Simulation summary

amorphous InGaZnO4 with a low mass density of 5.53 g cm⁻³, O atom (bonded to 2 In and 2 Zn; 3.98 Å from the defect) at an O vacancy holding one H (charge -1; as H on metal; the missing O was bonded to 3 In and 1 Ga; nearest metals Ga at 2.0 Å, In at 2.2 Å, In at 2.3 Å, In at 2.7 Å and In at 3.0 Å); LAK on r2SCAN geometries (remark: such values missed their lab check; a learned potential made the glass; metals trap two of the electrons, and in HSE06 such forms are almost never as stable as charge +1); quadrupole coupling C_Q of ¹⁷O -3.25 MHz